Computed values

Within r2SCAN+rVV10, monoclinic Sr6Bi2NSe (P2_1/c) is found to have an average Bader charge of Sr of 1.33 e, an average Bader charge of Bi of -2.17 e, an average Bader charge of N of -2.06 e and an average Bader charge of Se of -1.59 e.
rhombohedral Y2Zn15Ga2 (R-3m) was studied in r2SCAN meta-GGA, where its average Bader charge of Y equals 1.62 e, its average Bader charge of Zn equals -0.18 e and its average Bader charge of Ga equals -0.25 e.
rhombohedral Zr4P3S (R-3m) was studied in r2SCAN meta-GGA, where its average Bader charge of Zr equals 1.72 e, its average Bader charge of P equals -1.81 e and its average Bader charge of S equals -1.47 e.
Within r2SCAN+rVV10, orthorhombic Pb2YInS5 (Cmc2_1) is found to have an average Bader charge of Pb of 1.11 e, an average Bader charge of Y of 2.02 e, an average Bader charge of In of 1.31 e and an average Bader charge of S of -1.11 e.
orthorhombic BaZnIn2Sn (Imm2) was studied in r2SCAN meta-GGA, where its average Bader charge of Ba equals 1.25 e, its average Bader charge of Zn equals -0.23 e, its average Bader charge of In equals -0.28 e and its average Bader charge of Sn equals -0.46 e.
hexagonal Sc2ZrAl6 (P6/mmm) was studied in r2SCAN meta-GGA, where its average Bader charge of Sc equals 1.35 e, its average Bader charge of Zr equals 1.06 e and its average Bader charge of Al equals -0.63 e.
Within r2SCAN+U, monoclinic CdPu4O12 (C2/m) is found to have an average Bader charge of Cd of 1.31 e, an average Bader charge of Pu of 2.69 e and an average Bader charge of O of -1.00 e.
Within r2SCAN meta-GGA, orthorhombic Cu2NiTe4 (Imma) is found to have an average Bader charge of Cu of 0.20 e, an average Bader charge of Ni of 0.16 e and an average Bader charge of Te of -0.14 e.
Within r2SCAN meta-GGA, tetragonal Sc3ZnIn2 (P4/mmm) is found to have an average Bader charge of Sc of 1.34 e, an average Bader charge of Zn of -1.40 e and an average Bader charge of In of -1.31 e.
monoclinic La6SnBi5 (C2/m) was studied in r2SCAN+rVV10, where its average Bader charge of La equals 1.52 e, its average Bader charge of Sn equals -1.60 e and its average Bader charge of Bi equals -1.51 e.
Within r2SCAN+rVV10, monoclinic Sb2O3 (C2/m) is found to have an average Bader charge of Sb of 1.95 e and an average Bader charge of O of -1.30 e.
Within r2SCAN meta-GGA, tetragonal Ta5NbIr2 (P-4m2) is found to have an average Bader charge of Ta of 0.77 e, an average Bader charge of Nb of 0.80 e and an average Bader charge of Ir of -2.33 e.
monoclinic La6Co2In (C2/m) was studied in r2SCAN meta-GGA, where its average Bader charge of La equals 0.74 e, its average Bader charge of Co equals -1.40 e and its average Bader charge of In equals -1.66 e.
Within r2SCAN meta-GGA, tetragonal MnPd12Cu3 (P4/mmm) is found to have an average Bader charge of Mn of 0.99 e, an average Bader charge of Pd of -0.16 e and an average Bader charge of Cu of 0.31 e.
Within r2SCAN meta-GGA, tetragonal Sc4Ir3Pd (P4/mmm) is found to have an average Bader charge of Sc of 1.63 e, an average Bader charge of Ir of -1.77 e and an average Bader charge of Pd of -1.20 e.
trigonal TlSbO3 (P-31c) was studied in r2SCAN+rVV10, where its average Bader charge of Tl equals 0.77 e, its average Bader charge of Sb equals 3.03 e and its average Bader charge of O equals -1.27 e.
Within r2SCAN meta-GGA, orthorhombic Sr5Sn2 (Ibam) is found to have an average Bader charge of Sr of 1.03 e and an average Bader charge of Sn of -2.59 e.
Na2Sr2Zn (I4/mmm) was studied in r2SCAN meta-GGA, where its average Bader charge of Na equals 0.25 e, its average Bader charge of Sr equals 1.00 e and its average Bader charge of Zn equals -2.50 e.
monoclinic Ba2MoF8 (C2/m) was studied in r2SCAN+U, where its average Bader charge of Ba equals 1.75 e, its average Bader charge of Mo equals 2.64 e and its average Bader charge of F equals -0.77 e.
Within r2SCAN meta-GGA, tetragonal WPt2 (I4/mmm) is found to have an average Bader charge of W of 1.05 e and an average Bader charge of Pt of -0.53 e.
orthorhombic WNiSi (Pnma) was studied in r2SCAN meta-GGA, where its average Bader charge of W equals 0.64 e, its average Bader charge of Ni equals -0.57 e and its average Bader charge of Si equals -0.07 e.
Within r2SCAN meta-GGA, rhombohedral Zr3Al4C6 (R-3m) is found to have an average Bader charge of Zr of 2.02 e, an average Bader charge of Al of 2.37 e and an average Bader charge of C of -2.59 e.
Within r2SCAN meta-GGA, tetragonal PdAg2Zn3 (P4/mmm) is found to have an average Bader charge of Pd of -0.54 e, an average Bader charge of Ag of -0.28 e and an average Bader charge of Zn of 0.37 e.
Within r2SCAN meta-GGA, V11Rh (Immm) is found to have an average Bader charge of V of 0.17 e and an average Bader charge of Rh of -1.84 e.